compound  symmetry  method  result
trigonal C2CrGa2Ti3  P3m1  r²SCAN  4p-projected electron count per Ga site in the occupied bands 2.3; occupied Ga 4p band centre relative to E_F -2.81 eV; 2p-projected electron count per C site in the occupied bands 3.3; occupied C 2p band centre relative to E_F -3.85 eV
monoclinic C6H3Cl3O  P21/c  r2SCAN+rVV10  2p-projected electron count per C site in the occupied bands 2.6; barycentre of the filled part of the C 2p band referenced to the valence band edge E_v -5.29 eV; 1s-projected electron count per H site in the occupied bands 0.6; barycentre of the filled part of the H 1s band referenced to the valence band edge E_v -6.56 eV; 2p-projected electron count per O site in the occupied bands 4.6; barycentre of the filled part of the O 2p band referenced to the valence band edge E_v -5.41 eV
tetragonal ordered Hf0.5Ti0.5VGe  I4mm  r²SCAN  5d-projected electron count per Hf site in the occupied bands 3.2; occupied Hf 5d band centre relative to E_F -2.26 eV; 3d-projected electron count per Ti site in the occupied bands 2.9; occupied Ti 3d band centre relative to E_F -1.49 eV; 3d-projected electron count per V site in the occupied bands 4.0; occupied V 3d band centre relative to E_F -1.61 eV
triclinic C3H12CuN2O9S  P-1  r2SCAN+rVV10  2p-projected electron count per C site in the occupied bands 2.2; barycentre of the filled part of the C 2p band referenced to the valence band edge E_v -6.40 eV; 2p-projected electron count per O site in the occupied bands 4.9; barycentre of the filled part of the O 2p band referenced to the valence band edge E_v -4.37 eV; 3p-projected electron count per S site in the occupied bands 1.2; barycentre of the filled part of the S 3p band referenced to the valence band edge E_v -6.85 eV
rhombohedral C22H28Cl6O9  R3m  r2SCAN+rVV10  3p-projected electron count per Cl site in the occupied bands 5.1; barycentre of the filled part of the Cl 3p band referenced to the valence band edge E_v -2.65 eV
orthorhombic AgAu2InMg2Y3  Amm2  r²SCAN  4d-projected electron count per Y site in the occupied bands 2.2; occupied Y 4d band centre relative to E_F -2.06 eV; 4d-projected electron count per Ag site in the occupied bands 9.8; occupied Ag 4d band centre relative to E_F -5.46 eV; 5d-projected electron count per Au site in the occupied bands 9.6; occupied Au 5d band centre relative to E_F -5.08 eV
Gd2Rh5B4  Fmmm  r²SCAN  2p-projected electron count per B site in the occupied bands 2.4; occupied B 2p band centre relative to E_F -4.34 eV
Rb5KBi2  P-6m2  r2SCAN+rVV10  4p-projected electron count per Rb site in the occupied bands 6.0; barycentre of the filled part of the Rb 4p band referenced to the valence band edge E_v -12.36 eV; 3p-projected electron count per K site in the occupied bands 6.0; barycentre of the filled part of the K 3p band referenced to the valence band edge E_v -15.00 eV; 6s-projected electron count per Bi site in the occupied bands 1.8; barycentre of the filled part of the Bi 6s band referenced to the valence band edge E_v -9.01 eV
monoclinic PdPt5Y4  C2/m  r²SCAN  4d-projected electron count per Y site in the occupied bands 1.9; occupied Y 4d band centre relative to E_F -2.91 eV; 4d-projected electron count per Pd site in the occupied bands 9.3; occupied Pd 4d band centre relative to E_F -2.90 eV; 5d-projected electron count per Pt site in the occupied bands 9.0; occupied Pt 5d band centre relative to E_F -3.31 eV
cubic O7Sn2Ta2  Fd-3m  r²SCAN  5s-projected electron count per Sn site in the occupied bands 1.8; barycentre of the filled part of the Sn 5s band referenced to the valence band edge E_v -4.44 eV; 5p-projected electron count per Sn site in the occupied bands 0.9; barycentre of the filled part of the Sn 5p band referenced to the valence band edge E_v -4.71 eV; 5d-projected electron count per Ta site in the occupied bands 2.3; barycentre of the filled part of the Ta 5d band referenced to the valence band edge E_v -6.09 eV
tetragonal Ga2IrRuSr  I-4m2  r²SCAN  4d-projected electron count per Ru site in the occupied bands 7.6; occupied Ru 4d band centre relative to E_F -1.46 eV; 5d-projected electron count per Ir site in the occupied bands 8.2; occupied Ir 5d band centre relative to E_F -2.14 eV; 4s-projected electron count per Ga site in the occupied bands 1.2; occupied Ga 4s band centre relative to E_F -6.51 eV
trigonal AgBr6CeCs  P-31c  r2SCAN+rVV10  5p-projected electron count per Cs site in the occupied bands 6.0; barycentre of the filled part of the Cs 5p band referenced to the valence band edge E_v -7.26 eV; 4d-projected electron count per Ag site in the occupied bands 9.9; barycentre of the filled part of the Ag 4d band referenced to the valence band edge E_v -2.00 eV; 5d-projected electron count per Ce site in the occupied bands 2.0; 4f-projected electron count per Ce site in the occupied bands 1.0
hexagonal AsGaHf4N2  P-6m2  r²SCAN  5d-projected electron count per Hf site in the occupied bands 2.8; occupied Hf 5d band centre relative to E_F -3.42 eV; 4s-projected electron count per Ga site in the occupied bands 1.2; occupied Ga 4s band centre relative to E_F -6.57 eV; 4p-projected electron count per Ga site in the occupied bands 2.2; occupied Ga 4p band centre relative to E_F -2.75 eV
rhombohedral ClFINp  R3m  r2SCAN+rVV10  6d-projected electron count per Np site in the occupied bands 1.2; barycentre of the filled part of the Np 6d band referenced to the valence band edge E_v -4.31 eV; 5f-projected electron count per Np site in the occupied bands 4.2; barycentre of the filled part of the Np 5f band referenced to the valence band edge E_v -0.10 eV; 5p-projected electron count per I site in the occupied bands 5.2; barycentre of the filled part of the I 5p band referenced to the valence band edge E_v -2.10 eV
Ni5CuIn2  Pbam  r²SCAN  5p-projected electron count per In site in the occupied bands 2.5; occupied In 5p band centre relative to E_F -4.00 eV
orthorhombic IrNiRuTi  Pmmm  r²SCAN  3d-projected electron count per Ti site in the occupied bands 2.9; occupied Ti 3d band centre relative to E_F -2.53 eV; 3d-projected electron count per Ni site in the occupied bands 8.7; occupied Ni 3d band centre relative to E_F -2.07 eV; 4d-projected electron count per Ru site in the occupied bands 7.3; occupied Ru 4d band centre relative to E_F -2.69 eV
hexagonal Hf3MnSn2Zr3  P-62m  r²SCAN  5s-projected electron count per Sn site in the occupied bands 1.3; occupied Sn 5s band centre relative to E_F -7.95 eV; 5p-projected electron count per Sn site in the occupied bands 3.0; occupied Sn 5p band centre relative to E_F -2.82 eV
tetragonal BiIrO6Rh  P42nm  r²SCAN  6s-projected electron count per Bi site in the occupied bands 1.4; occupied Bi 6s band centre relative to E_F -9.13 eV; 6p-projected electron count per Bi site in the occupied bands 1.1; occupied Bi 6p band centre relative to E_F -5.73 eV; 4d-projected electron count per Rh site in the occupied bands 7.1; occupied Rh 4d band centre relative to E_F -3.02 eV
monoclinic Be3(PO4)2·2H2O  C2/c  r²SCAN  1s-projected electron count per H site in the occupied bands 0.4; barycentre of the filled part of the H 1s band referenced to the valence band edge E_v -6.87 eV; 3p-projected electron count per P site in the occupied bands 1.1; barycentre of the filled part of the P 3p band referenced to the valence band edge E_v -5.06 eV; 2p-projected electron count per O site in the occupied bands 5.0; barycentre of the filled part of the O 2p band referenced to the valence band edge E_v -2.97 eV
LuVF7  P21/m  r2SCAN+U  2p-projected electron count per F site in the occupied bands 5.5; barycentre of the filled part of the F 2p band referenced to the valence band edge E_v -3.86 eV
monoclinic Cs5Pb2S4  C2/m  r2SCAN+rVV10  5p-projected electron count per Cs site in the occupied bands 5.9; occupied Cs 5p band centre relative to E_F -10.24 eV; 6s-projected electron count per Pb site in the occupied bands 1.8; occupied Pb 6s band centre relative to E_F -8.62 eV; 6p-projected electron count per Pb site in the occupied bands 2.1; 3p-projected electron count per S site in the occupied bands 5.1
orthorhombic Ru5Si3  Pbam  r²SCAN  4d-projected electron count per Ru site in the occupied bands 7.4; occupied Ru 4d band centre relative to E_F -2.77 eV; 3p-projected electron count per Si site in the occupied bands 2.6; occupied Si 3p band centre relative to E_F -4.56 eV
layered double perovskite Bi2CdCl12Cs4  -  r2SCAN+rVV10  5p-projected electron count per Cs site in the occupied bands 6.0; barycentre of the filled part of the Cs 5p band referenced to the valence band edge E_v -6.64 eV; 6s-projected electron count per Bi site in the occupied bands 1.9; barycentre of the filled part of the Bi 6s band referenced to the valence band edge E_v -8.96 eV; 6p-projected electron count per Bi site in the occupied bands 1.9; 4d-projected electron count per Cd site in the occupied bands 10
tetragonal AuLa2Rh4Sn3  P-4m2  r²SCAN  5d-projected electron count per Au site in the occupied bands 9.6; occupied Au 5d band centre relative to E_F -4.72 eV; 5s-projected electron count per Sn site in the occupied bands 1.3; occupied Sn 5s band centre relative to E_F -7.94 eV; 5p-projected electron count per Sn site in the occupied bands 2.6; occupied Sn 5p band centre relative to E_F -3.09 eV
orthorhombic AgAu5Pd2  Pbam  r²SCAN  4d-projected electron count per Pd site in the occupied bands 9.5; occupied Pd 4d band centre relative to E_F -2.00 eV; 4d-projected electron count per Ag site in the occupied bands 9.9; occupied Ag 4d band centre relative to E_F -4.33 eV; 5d-projected electron count per Au site in the occupied bands 9.8; occupied Au 5d band centre relative to E_F -4.08 eV
C6H4N4S  Pbcn  r2SCAN+rVV10  2p-projected electron count per C site in the occupied bands 2.4; barycentre of the filled part of the C 2p band referenced to the valence band edge E_v -6.21 eV; 1s-projected electron count per H site in the occupied bands 0.4; barycentre of the filled part of the H 1s band referenced to the valence band edge E_v -8.81 eV; 2p-projected electron count per N site in the occupied bands 3.7; barycentre of the filled part of the N 2p band referenced to the valence band edge E_v -5.57 eV
monoclinic O17Rb4Si4U3  C2/m  r2SCAN+U  4p-projected electron count per Rb site in the occupied bands 6.0; barycentre of the filled part of the Rb 4p band referenced to the valence band edge E_v -11.47 eV; 6d-projected electron count per U site in the occupied bands 1.5; barycentre of the filled part of the U 6d band referenced to the valence band edge E_v -5.34 eV; 5f-projected electron count per U site in the occupied bands 2.6; barycentre of the filled part of the U 5f band referenced to the valence band edge E_v -2.37 eV
monoclinic Cs2S14Sn  P21/c  r2SCAN+rVV10  5p-projected electron count per Cs site in the occupied bands 6.0; barycentre of the filled part of the Cs 5p band referenced to the valence band edge E_v -7.88 eV; 5s-projected electron count per Sn site in the occupied bands 1.3; barycentre of the filled part of the Sn 5s band referenced to the valence band edge E_v -7.44 eV; 5p-projected electron count per Sn site in the occupied bands 2.0; 3p-projected electron count per S site in the occupied bands 4.3
C16H12FNO2S  P-1  r2SCAN+rVV10  2p-projected electron count per N site in the occupied bands 3.5; barycentre of the filled part of the N 2p band referenced to the valence band edge E_v -3.42 eV; 3p-projected electron count per S site in the occupied bands 1.4; barycentre of the filled part of the S 3p band referenced to the valence band edge E_v -7.93 eV; 2p-projected electron count per F site in the occupied bands 5.2; barycentre of the filled part of the F 2p band referenced to the valence band edge E_v -6.70 eV
trigonal Cl6MnSbTl  P312  r2SCAN+U+rVV10  6s-projected electron count per Tl site in the occupied bands 2.0; barycentre of the filled part of the Tl 6s band referenced to the valence band edge E_v -3.26 eV; 6p-projected electron count per Tl site in the occupied bands 0.7; 3d-projected electron count per Mn site in the occupied bands 5.2; barycentre of the filled part of the Mn 3d band referenced to the valence band edge E_v -3.03 eV; 5s-projected electron count per Sb site in the occupied bands 2.0
monoclinic CLi2O7PTl  P21/m  r²SCAN  3p-projected electron count per P site in the occupied bands 1.1; barycentre of the filled part of the P 3p band referenced to the valence band edge E_v -5.22 eV; 2p-projected electron count per O site in the occupied bands 4.9; barycentre of the filled part of the O 2p band referenced to the valence band edge E_v -3.09 eV
monoclinic AgBr6K2Tl3  C2/m  r2SCAN+rVV10  3p-projected electron count per K site in the occupied bands 6.0; barycentre of the filled part of the K 3p band referenced to the valence band edge E_v -12.67 eV; 6s-projected electron count per Tl site in the occupied bands 1.9; barycentre of the filled part of the Tl 6s band referenced to the valence band edge E_v -3.89 eV; 6p-projected electron count per Tl site in the occupied bands 0.8; 4d-projected electron count per Ag site in the occupied bands 9.9